When the (11-20) face of Mn1 Sb2 Si1 (P3m1) (d_slab = 5.9 Å) is calculated with LDA, the mean distance to the nearest neighbour is 2.402 Å, the distance between the film's outermost nuclei is 4.088 Å and the shortest distance between two atoms is 1.875 Å.

We ran PBE on the (110) face of niobium monophosphide (NbP) (I41md) (d_slab = 5.9 Å) and found that its mean distance to the nearest neighbour is 2.468 Å, its distance between the film's outermost nuclei is 4.831 Å and its shortest distance between two atoms is 2.377 Å.

When the (110) face of Pb3 Se1 Te2 (I4/mmm) (d_slab = 12.7 Å) is calculated with PBEsol, the mean distance to the nearest neighbour is 2.977 Å, the distance between the film's outermost nuclei is 9.795 Å and the shortest distance between two atoms is 2.827 Å.

We ran PBEsol on the (11-20) face of LiNbO3-type lithium metatantalate (d_slab = 10.3 Å) and found that its mean distance to the nearest neighbour is 1.897 Å, its distance between the film's outermost nuclei is 9.680 Å and its shortest distance between two atoms is 1.794 Å.

When the (10-10) face of C1 N2 Nb2 Ti1 (P-3m1) (d_slab = 8.1 Å) is calculated with PBE, the mean distance to the nearest neighbour is 2.043 Å, the distance between the film's outermost nuclei is 6.698 Å and the shortest distance between two atoms is 1.911 Å.

When the (001) face of barium tellurite (BaTeO3) (P21/m) (d_slab = 20.3 Å) is calculated with r2SCAN, the mean distance to the nearest neighbour is 2.047 Å, the distance between the film's outermost nuclei is 18.52 Å and the shortest distance between two atoms is 1.867 Å.

When the (0001) surface of α-quartz SiO2 (P3121) (7.4 Å film) is calculated with PBE, the mean distance to the nearest neighbour is 1.592 Å, the distance between the film's outermost nuclei is 6.665 Å and the shortest distance between two atoms is 1.526 Å.

We ran LDA on the (100) face of zirconium silicon sulfide (ZrSiS) (P4/nmm) (d_slab = 5.3 Å) and found that its mean distance to the nearest neighbour is 2.519 Å, its distance between the film's outermost nuclei is 3.517 Å and its shortest distance between two atoms is 2.452 Å.